First-principles data

cubic NbFeSb [F-43m, No. 216], C_Sb, in the growth environment that most promotes this defect
functional: r2SCAN with HSE06 band edges
remark: further charges may be stable
defect formation energy of the +1 charge state for E_F at the valence band edge: 6.25 eV
defect formation energy of the -1 charge state for E_F at the valence band edge: 6.24 eV

orthorhombic CoFeO(PO4) [Pnma, No. 62], (001) face, outermost layer 2 O, subsurface Fe, from the bulk band edges
functional: r2SCAN+U
electron affinity (EA): 4.35 eV

orthorhombic ZnScCrS4 [Imma, No. 74], (110) face, outermost layer a half-occupied layer of Zn, subsurface S, from the bulk band edges
functional: DFT-HSE06
ionization potential: 6.33 eV

kesterite Ag2ZnGeS4 [I-4, No. 82], Ge_Zn, in the growth environment that most promotes this defect
functional: r2SCAN with HSE06 band edges
remark: further charges may be stable
defect formation energy of the +2 charge state for E_F at the valence band edge: -1.12 eV
defect formation energy of the +1 charge state for E_F at the valence band edge: -0.09 eV
defect formation energy of the 0 charge state for E_F at the valence band edge: 0.93 eV

C40 NbSi2 [P6222], dilute P solute
functional: DFT-r2SCAN
remark: it replaces Si; with a chemical potential of -0.3 eV for the replaced atom
enthalpy of solution from the pure element: -0.45 eV

orthorhombic Dy2OS2 [Pnma, No. 62], O_S, 4c position, (x, y, z) = (0.4, 0.25, 0.01)
functional: r2SCAN with HSE06 band edges
zero-phonon line energy E_ZPL for capture of an electron by the defect with charge +1: 2.90 eV
relaxation energy for electron capture in charge state +1: 0.77 eV
average phonon energy for electron capture in charge state +1: 33 meV
lower limit of the Huang-Rhys parameter for electron capture at q = +1: 23.8
classical barrier for nonradiative electron capture in the +1 charge state: 1.46 eV
PL peak position for radiative electron capture by the +1 charge state: 2.13 eV

Zr4Al3C6 [P63/mmc]
functional: DFT-r2SCAN
enthalpy of formation: -0.74 eV atom⁻¹

orthorhombic CeNiAl4 [Cmcm, No. 63], (001) face, outermost layer Al, subsurface Al and CeNiAl
functional: DFT-r2SCAN
electron work function: 4.24 eV

4H-SiC, chlorine hopping between interstitial positions, +1 charge state
functional: DFT-HSE06
remark: this method missed its lab check
activation energy for migration in the (0 0 1) plane: 2.10 eV

C14H14Cl2N4Pb [P2/c], (100) surface, ending in half a plane of Cl over half a plane of Pb, H, half a plane of Cl and C, from the bulk band edges
functional: DFT-HSE06
electron affinity (EA): 3.84 eV

monoclinic Ca2AlMoO6 [P21/c, No. 14], (001) face, outermost layer Ca2O2, subsurface 2 O and, on the other side, outermost layer 2 O, subsurface AlMo
functional: r2SCAN+U
mean surface energy γ: 1.36 J/m^2
energy of occupied surface states above the valence band maximum: 0.35 eV
mean tensile surface stress averaged over in-plane directions: 1.1 N/m

alpha-Ga4GeO8, Mg_Ga, Wyckoff site 4i, x = 0.24, y = 0, z = 0.64
functional: DD-RSH-CAM
remark: further charges may be stable
zero-phonon line energy E_ZPL for capture of an electron by the defect with charge 0: 3.58 eV
relaxation energy for electron capture in charge state 0: 1.50 eV
average phonon energy for electron capture in charge state 0: 59 meV
lower limit of the Huang-Rhys parameter for electron capture at q = 0: 25.5
classical barrier for nonradiative electron capture in the 0 charge state: 0.73 eV
PL peak position for radiative electron capture by the 0 charge state: 2.09 eV